Simulation summary

Rh2CuGa (space group Fm-3m), (111) surface, ending in half a plane of Rh over Cu | r²SCAN | work function 4.61 eV
B20 RhSn (111), outermost layer half a plane of Sn, subsurface Rh | r²SCAN | work function 4.44 eV
trigonal V₆C₅ (0001), outermost layer 2 C, subsurface 3 V | r²SCAN | work function 5.88 eV
Y₃Au₂Al (001) (space group P4/mmm, no. 123), outermost layer Y, subsurface Al | r²SCAN | work function 3.40 eV
cubic Laves phase LaAl₂ (111) (space group Fd-3m, no. 227), outermost layer half a plane of Al, subsurface La | r²SCAN | work function 2.67 eV
Sr2Rh3Ir (space group R-3m), (01-12) surface, ending in 2 Rh over Sr | r²SCAN | work function 3.78 eV
Heusler YAu₂In (111), outermost layer In, subsurface Au | r²SCAN | work function 4.44 eV
ScHf₂NiIr₂Al₃ (010) (space group Amm2, no. 38), outermost layer ScNiAl, subsurface Al | r²SCAN | work function 4.02 eV